Calculated properties

[r²SCAN ΔSCF on r²SCAN+rVV10 geometries] amorphous HfO2 with 6.7 OH per nm², C atom (in C12H33HfN4; bonded to 3 H and C; one of 4 alike) of reacted Hf(NEtMe)4 (turned into C12H33HfN4 (with H from the slab, on O)), coverage 0.42 per nm² (remark: not checked against measurements; one small patch, and a learned potential made the glass; other products may be lower): BE(C 1s) − BE(C 1s of C bonded to 3 H and one C in Hf(NEtMe)4 gas) = -0.75 eV, initial-state effect on the C 1s BE shift relative to the C atom bonded to 3 H and C in Hf(NEtMe)4 vapor = -0.11 eV, final-state (screening) contribution to the C 1s core-level shift relative to C bonded to 3 H and C in gaseous Hf(NEtMe)4 = -0.64 eV
[r²SCAN ΔSCF on r²SCAN+rVV10 geometries] hydroxylated α-cristobalite SiO2(101) (single silanols, 4.9 OH/nm²), C atom (in C4H10InO3; bonded to 3 H and C; one of 2 alike) of the adsorbed product of the step O-InEt2* + O3 → O-InEt(OOOEt)* (earlier: InEt3 binds at O-H and loses Et as C2H6), coverage 0.61 per nm² (remark: not checked against measurements; the product may have lower forms): core-level C 1s binding-energy shift (relative to C bonded to 3 H and C in gaseous InEt3) = 0.06 eV, initial-state part of the C 1s shift (relative to C bonded to 3 H and C in gaseous InEt3) = 0.66 eV, final-state (screening) part of the C 1s shift (relative to C bonded to 3 H and C in gaseous InEt3) = -0.60 eV
[r²SCAN ΔSCF on r²SCAN+rVV10 geometries] hydroxylated α-Al2O3(0001), with 15.3 bridging OH per nm², C atom (in a molecule with no bond to the surface; bonded to 2 C; one of 2 alike) of intact adsorbed 3-hexyne, coverage 0.73 per nm² (remark: not checked against measurements): core-level C 1s binding-energy shift (relative to C bonded to 2 C in gaseous hexyne) = -0.69 eV, initial-state part of the C 1s shift (relative to C bonded to 2 C in gaseous hexyne) = 0.20 eV, final-state (screening) part of the C 1s shift (relative to C bonded to 2 C in gaseous hexyne) = -0.89 eV